- bare (111)-oriented copper surface, surface Cu atom (bonded to 9 Cu, and to O of the adsorbate; 0.1 Å above the adsorbate-free surface's top heavy atom; one of 2 alike) beside intact adsorbed SiMe2(OMe)2, coverage 1.14 per nm²: r²SCAN+rVV10 shortest Cu–Cu bond length 2.53 Å, largest bond length d(Cu–Cu) 2.55 Å, Cu–O bond length to the adsorbate 2.32 Å
- AlN(0001) with 75% OH and 25% H2O on the top-layer Al sites, Al atom (bonded to 3 Cl, and to 3 O of the surface) of intact adsorbed AlCl3, coverage 1.00 per nm²: r²SCAN ΔSCF on r²SCAN+rVV10 geometries (remark: its lab check passed, but had no case like this; the slab has an unscreened polarization field; the surface is metastable, as it has a lower form; the slab's own field lowers the top's lines by roughly 0.55 eV against the substrate's; a bond of the surface opens) Al 2p3/2 relative binding energy (substrate line set to zero) 0.81 eV, initial-state contribution to the Al 2p3/2 core-level shift relative to the substrate peak 0.34 eV
- the aqueous cleavage of the W-O bond of WO2(OH)-OWO2OH (a cluster model of WO3) by H3PO4, 3 further explicit waters, etchant at 1 mol/L, a path on which the metal first binds the new group: PBE0-D3(BJ)/SMD//B3LYP-D4 (remark: this method missed its lab check; the metal has fewer neighbors than in many solids, so may react far more easily than its film; the metal may hold too few waters; ωB97M-V's barriers on metals are below measured ones; forms with a further bridge, which can be much lower, were left out) activation free energy at 25 °C (largest rise from the reactants or any earlier minimum) 45.9 kJ mol⁻¹, log10 k (Eyring, per bond, k in s⁻¹, 25 °C, 1 M etchant) 4.8
- the transition state of the gas-phase addition MoO2Br2 + HBr → MoO(OH)Br3, singlet path: ωB97X-D3(BJ) imaginary frequency magnitude 987 cm-1, Hirshfeld partial charge summed over the first reactant's atoms 0.16 e
- alpha-Al2O3 (R-3c), Zr on Al's site, net spin 0 μB at charge +1 and 1 μB at charge 0: DFT-HSE06 (remark: such values missed their lab check) full width at half maximum of the emission band at 0 K for hole capture at charge 0 0.73 eV
- O vacancy near the interface of amorphous SiO2 on one-layer MoS2, 4.0 Å into the amorphous SiO2 from interface 2, at a site bonded to 2 Si: HSE06+D3(BJ) (remark: one site in one model; one charge is only metastable; this method missed its lab check; includes rebonding) offset ΔQ of the potential energy minima in the configuration coordinate diagram, +1/0 15.4 amu^½ Å
- the reaction HfCpNCl* → HfCpN* + Cl* on Hf/N-terminated HfN(100): harmonic transition-state theory on r²SCAN+rVV10//rev-vdW-DF2 (remark: the same calculation in rev-vdW-DF2 missed its lab check on barriers) 200 °C forward rate constant, log10(k/s⁻¹) 5.4, 300 °C forward rate constant, log10(k/s⁻¹) 6.7, 400 °C forward rate constant, log10(k/s⁻¹) 7.6, log10 kb (s⁻¹ per site, unit coverages) at 300 °C 8.3
- amorphous indium gallium oxide with an atomic In:Ga ratio of 2:1, Ga atom (bonded to 5 O; 3.74 Å from the defect) at interstitial H (charge +1; as a hydroxyl; nearest metals In at 2.5 Å, In at 2.5 Å, In at 2.8 Å, In at 3.0 Å and In at 3.1 Å): DFT-r2SCAN (remark: not checked against measurements; a learned potential made the glass; without the cell's charged background, about 0.2 eV higher per unit of positive charge; with the core hole its sign may differ) ΔEB(Ga 1s, initial state) with respect to the pristine-film Ga average 0.38 eV, initial-state gallium 1s core-electron binding energy minus that of the same atom without the defect 0.10 eV
- reactant complex (RC) of the silylation CoCl2(g) + SiH2Cl2(g) → Co(SiHCl2)Cl(g) + HCl(g), quartet: r²SCAN-D4//ωB97X-D3(BJ) (remark: not checked against measurements) 298 K enthalpy referenced to the isolated reactants -35.9 kJ mol⁻¹
- amorphous In-Ga-Zn oxide (In:Ga:Zn = 1:2:1), In atom (with a share of the trapped electrons; neighbours O at 2.10, 2.12, 2.26 and 2.57 Å; nearest metal Ga at 2.72 Å; 1.48 Å from the defect) at an O vacancy with one H 3.3 Å away (charge -1; as H on metal; the missing O was bonded to 2 Ga and 1 Zn; the metals nearest to the vacant site are In at 1.5 Å, Ga at 1.8 Å, Zn at 2.1 Å, In at 3.2 Å and Ga at 3.3 Å): LAK ΔSCF on r²SCAN geometries (remark: not checked against measurements; a learned potential made the glass; metals trap two of the electrons, and in HSE06 such forms are almost never as stable as charge +1; without the cell's charged background, about 0.2 eV higher per unit of positive charge) In 3d binding energy relative to the average for indium in the defect-free film -0.59 eV
- free-standing (111) slab of cubic (Fm-3m) ZrO2 with 5 cation layers, with 2 × (O replaced by NH) on each face per 45 Å² cell: one-shot HSE06 on r²SCAN+rVV10 orbitals and geometries (remark: not checked against measurements; the film left that phase as it relaxed, and what it became depends on the search) surface excess energy per unit area, averaged over the top and bottom surfaces and referenced to the crystal and free NH3 and H2O at 0 K 1.528 J/m2, E_form referenced to monoclinic P21/c bulk and free molecular NH3 and H2O at 0 K 600.7 meV per cation
- fluorinated (-111) face of monoclinic-phase HfO2 carrying 18.3 fluorine atoms per square nanometer, surface F atom (bonded to Hf; 0.5 Å below the adsorbate-free surface's top heavy atom) beside intact adsorbed H2O, coverage 0.76 per nm²: PBEsol ΔSCF on r²SCAN+rVV10 geometries (remark: its lab check passed, but had no case like this; the surface is metastable, as it has a lower form; a bond of the surface opens) F 1s BE (vs. E_vac of the adsorbate-free surface, one-point calibration to experiment) 691.11 eV
- TaCl5/hydroxylated wz-ZnO(0001) with a bridging OH coverage of 5.6 nm⁻², coverage 0.92 per nm², reacted: split into TaCl4 (on O and Zn) and Cl (on Zn), 1 Ta-Cl bond opened: RPBE-D3//r²SCAN+rVV10 (remark: not checked against measurements; the slab has an unscreened polarization field; other products may be lower) E_ads for reactive adsorption from the gas phase (negative if exothermic) -4.59 eV
- amorphous gallium zinc oxide with an atomic Ga:Zn ratio of 5:1, O atom (neighbours Ga at 1.88 Å (which has 4 O), Ga at 1.89 Å (4 O), Ga at 1.91 Å (4 O)), defect-free, quenched sample 5: LAK ΔSCF on r²SCAN geometries (remark: not checked against measurements; a learned potential made the glass) O 1s binding energy relative to the average for oxygen in the defect-free film 0.67 eV
- cleavage of the Mn(CO)4–SiH3 bond in gas-phase Mn(SiH3)(CO)4: B2GP-PLYP-D3(BJ)//ωB97X-D3(BJ) (remark: not checked against measurements; a ground state's spin is unsure; spin-contaminated) bond cleavage energy at 0 K 3.03 eV
- Ir (Fm-3m), Ti-H pair (Ti on Ir's site and interstitial H), 108-site supercell: PBEsol on rescaled r²SCAN geometries (remark: not checked against measurements; only an order of magnitude, with no vibrational entropy) log₁₀ Keq for the pairing reaction X + Y ⇌ XY at 100 °C (dilute limit, concentrations normalized per host atom) 3.0, log₁₀ Keq for the pairing reaction X + Y ⇌ XY at 400 °C (dilute limit, concentrations normalized per host atom) 2.2